crystal & case & functional & remark & E$_{a}$,rev [eV] \\
\hline
Si(100)(2×1)-Br, one Br atop each dimer atom & etch step (*Si)2SiBr2 + Br(g) → (*Si)SiBr3 + *Si• (Br• breaking the Si-Si back bond; once the site has reacted with 1 Br2), 1.18 nm² surface cell & r2SCAN+rVV10 & this method missed its lab check on barriers; a barrierless path may exist; a lower path may exist; includes the strain of a crowded layer; one ligand starts as a bridge to another atom; other bonds change too; semilocal DFT tends to lower or remove radicals' barriers; the saddle covers only part of the step & 0.84 \\